Computed values

[r2SCAN] Heusler GdAu₂In, neutral gadolinium antisite on the indium site (GdIn), 32-site supercell, all Δμ = 0 relative to the elemental phases (remark: doubtful: it includes the strain energy of another functional's geometry): formation energy = -0.06 eV